Calculated properties

[r2SCAN+rVV10] In-Sn-Bi compound In₂SnBi (P4mm, no. 99): net magnetic moment μ = 0.00 Bohr magnetons per atom
[r2SCAN+U] Ni₉O₁₄ (nickel oxide) (C2, no. 5): net magnetic moment μ = 0.00 Bohr magnetons per atom